Calculated properties

Q: What does r2SCAN+rVV10 give for an unsupported (111) nanosheet comprising 8 cationic layers of orthorhombic Pca21-HfO2 (polar axis ∥ c, uncapped, with in-plane lattice relaxation, areas quoted as cut) (remark: not checked against measurements; the k-mesh can miss a band edge)?
A: The χ (bulk CBM, P⁺ surface) is 0.50 eV and the electron affinity from the bulk CBM at the negative polar surface is 4.32 eV.

Task: estimate the one-shot HSE06 on r2SCAN+rVV10 orbitals and geometries result for a free-standing (112) film of 16 cation layers cut from tetragonal (P42/nmc) ZrO2 (indexed on a 3.6 × 3.6 × 5.2 Å cell, bare) (remark: not checked against measurements; the k-mesh can miss a band edge).
Answer: bulk-referenced electron affinity (average of the two surfaces) 1.98 eV

Q: What does one-shot HSE06 on r2SCAN+rVV10 orbitals and geometries give for the 6-cation-layer free-standing (001) slab of C2/m θ-Al2O3 (hkl for a 11.8 × 2.9 × 5.6 Å cell, 2×1 in-plane cell, +3 H2O per face per 34 Å²) (remark: not checked against measurements; some molecules are loosely bound and turn easily; sensitive to the arrangement of H; the k-mesh can miss a band edge)?
A: The bulk-referenced EA on the higher-vacuum-level side of the slab is 1.66 eV and the electron affinity measured from the bulk EC to the lower of the two surface vacuum levels is 1.18 eV.

Q: What does r2SCAN+rVV10 give for a freestanding rutile-type SnO2 (P42/mnm) nanosheet with (101) faces and a thickness of 6 cation layers (pristine surfaces, ε_biaxial = +2%) (remark: not checked against measurements; the k-mesh can miss a band edge)?
A: The bulk-referenced electron affinity (average of the two surfaces) is 6.11 eV.